crystal, symmetry, functional, m_h* (harmonic average over directions) [mₑ]
monoclinic CaTlI₃, P2₁/m, r²SCAN+rVV10, 0.730